Computed values

## monoclinic K$_3$Bi$_2$ScSe$_6$ (space group C2/m)
r2SCAN shifted to the HSE06 gap with spin–orbit coupling results
n$_∞$: 2.92
high-frequency dielectric constant ε$_∞$: 8.52
n(589 nm): 4.40
zero-frequency electronic birefringence Δn(0): 0.439
birefringence (λ = 589 nm): 1.673
direct-transition absorption onset at α = 1 × 10⁴ cm⁻¹: 1.98 eV